formula & system & functional & remark & initial-state O 1s BE shift vs. the overall O mean, averaged over the 4 atoms with 2 In and 2 Zn nearest neighbors [eV] & initial-state O 1s BE shift vs. the overall O mean, averaged over the 5 atoms with 3 In and 1 Zn nearest neighbors [eV] & initial-state contribution to the oxygen 1s binding-energy shift, averaged over the 4 atoms bonded to 4 In and referenced to the average of all oxygen atoms [eV] & initial-state O 1s BE shift vs. the overall O mean, averaged over the 11 atoms with 1 In and 2 Ga nearest neighbors [eV] & initial-state ⟨ΔEB⟩ for O 1s (4 sites coordinated by 1 In, 2 Ga and 1 Zn, relative to ⟨EB⟩ of all O sites) [eV] & initial-state ⟨ΔEB⟩ for O 1s (8 sites coordinated by 1 In, 1 Ga and 1 Zn, relative to ⟨EB⟩ of all O sites) [eV] \\
\hline
amorphous InGaZnO4 of low density (5.53 g/cm³) & 96 O atoms, defect-free, quenched sample 5 & r²SCAN & not checked against measurements; a learned potential made the glass & -0.18 & -0.07 & -0.22 & 0.04 & 0.57 & -0.06 \\